SiH2(NEt2)2 adsorbed on hydroxylated anatase TiO2(001), with 4.7 terminal OH per nm², coverage 0.39 per nm², intact | r²SCAN+rVV10 (remark: the real surface's reconstruction is left out; at best metastable, as a reacted form is lower in r2SCAN+rVV10) | shortest nonbonded distance from adsorbate H to surface Ti 2.85 Å